{"formula": "Li(O2)4", "sg": "R-3m", "xc": "r2SCAN", "remark": "the magnetic order is undecided", "net magnetic moment μ [μB per atom]": 0.33}
{"formula": "half-Heusler LiCdP", "xc": "r2SCAN", "net magnetic moment μ [μB per atom]": 0.00}
{"formula": "Fe2NiB", "sg": "I-4", "xc": "r2SCAN", "net magnetic moment μ [μB per atom]": 1.38}
{"formula": "Na2LiCu(CO3)(PO4)", "sg": "P2_1/m", "xc": "r²SCAN+U", "net magnetic moment μ [μB per atom]": 0.00}